Y-Mg-Pd-Pt compound Y<sub>3</sub>Mg<sub>3</sub>Pd<sub>2</sub>Pt (space group P-62m) | r²SCAN | field gradient Vzz (Y): 0.21 ×10²¹ V/m²
magnesium sulfide (space group P6<sub>3</sub>mc), electrons in the conduction band | HSE06 + SOC | highest power factor over relaxation time (with a coefficient of at least 100 microvolt per K, 600 K): 5.9 ×10¹⁰ W/(m K² s) | highest power factor over relaxation time (with a coefficient of at least 100 microvolt per K, 900 K): 12 ×10¹⁰ W/(m K² s)